tetragonal Sc$_3$NiZn$_2$ (space group P4/mmm), (110) surface plane, thickness t = 6.8 Å; PBEsol; work function 3.8 eV
trigonal LaSc$_2$NO$_2$ (space group P$\bar{3}$m1), (11$\bar{2}$0) surface plane, thickness t = 8.0 Å; PBEsol; work function 2.6 eV
tetragonal Mg$_3$RhCu$_2$ (space group P4/mmm), (110) surface plane, thickness t = 11.1 Å; PBEsol; work function 4.1 eV
monoclinic InAlPSb (space group P2$_1$/m), (010) surface plane, thickness t = 9.9 Å; LDA; work function 4.7 eV
Pt$_4$In, film with its surfaces parallel to the (100) planes, ~9 Å slab cut parallel to {310} of the cubic parent structure, with Ni occupying the outermost Pt sites; r²SCAN (remark: doubtful); work function 4.6 eV
rhombohedral VGaO$_2$ (space group R$\bar{3}$m), (11$\bar{2}$0) surface plane, thickness t = 6.9 Å; PBEsol; work function 3.9 eV
orthorhombic Zr$_3$SiO (space group Cmcm), (100) surface plane, thickness t = 7.0 Å; HSE06; work function 3.0 eV
orthorhombic BaMgAg (space group Pnma), (001) surface plane, thickness t = 4.5 Å; HSE12s; work function 2.2 eV
monoclinic Sc$_6$Sb$_3$AsSe$_2$ (space group C2/m), (010) surface plane, thickness t = 5.9 Å; r2SCAN+D3(BJ); work function 3.8 eV
monoclinic Mn$_2$Ag$_2$AlS$_6$ (space group C2/m), (010) surface plane, thickness t = 5.1 Å; r²SCAN; work function 5.5 eV
Mg4CuZn, (100) film, about 13 Å thick, with In for the outermost Mg; PBEsol; work function 4.2 eV
cubic BaAuGa (space group P2$_1$3), (001) surface plane, thickness t = 13.8 Å; PBEsol; work function 2.9 eV